formula; space group; system; functional; remark; result
iridium oxide (IrO2); P4_2/mnm; -; r²SCAN; -; magnetization M 0.0 μ_B/atom
WAs; Pnma; -; r²SCAN; -; mean atomic volume 16 Å3/atom
cesium thorium telluride CsTh2Te3; P-3m1; (01-12) surface; r²SCAN; -; surface energy per unit area 0.4 J/m2
Cs2CaSnI6; P21/c; -; r²SCAN+rVV10; -; compression modulus 18 GPa
cesium barium palladium selenide Cs5BaPd9Se12; Cmme; -; r²SCAN; -; compression modulus 22 GPa
tantalum palladium telluride TaPd5Te2; I4/mmm; (001) surface; PET-MAD; -; MLIP molecular adsorption energy of H2S (MLIP-relaxed structures) -0.12 eV
CALYO (CaYAlO4); Pnma; -; r²SCAN; -; ΔE_f -3.5 eV atom⁻¹
zirconium tantalum carbide ZrTaC2; R-3m; (10-14) surface, sites: 2; the study of adsorption in the RPA (on RPBE's orbitals and structures); -; energy of on-top CO relative to the most favourable alternative site in the random-phase approximation -0.38 eV
cobalt indium tin carbide Co6InSnC2; Fm-3m; -; r²SCAN; -; ΔE_f 0.1 eV atom⁻¹
Zr2GeSiSe2; P-4m2; -; r²SCAN; -; "calculated density 6.44 g/cm³; energy relative to competing phases 5 meV atom⁻¹; crystal binding energy relative to isolated atoms 5.35 eV atom⁻¹; electronic density of states at the Fermi level N(E_F) 0.10 per eV per atom"
copper zinc titanium oxide Cu2ZnTiO4; P2/m; -; r²SCAN; -; theoretical band gap 1.1 eV
lanthanum iridium oxide LaIrO5; P-1; -; r²SCAN; the magnetic order is undecided; "largest site-resolved magnetic moment 0.59 μ_B; μ_0M 0.00 T; magnitude of the spin polarisation of the Fermi-level density of states 0.00 %; ferromagnetic stabilization energy relative to the lowest competing magnetic order -2 meV per magnetic atom"